Calculated properties

GeSe, sheet, +1.2% uniaxial strain along a shortest lattice vector by DFT-PBEsol => transverse strain in the plane -0.836 %
TiSnS4, sheet, -1.5% uniaxial strain along a shortest lattice vector by DFT-PBE => transverse strain in the plane 0.409 %
VReS4, sheet, +1.5% uniaxial strain along a shortest lattice vector by DFT-PBE => transverse strain in the plane -0.345 %
W2SeTe3, sheet, +0.75% uniaxial strain in its plane, at right angles to a shortest lattice vector by DFT-PBE => transverse strain in the plane -0.124 %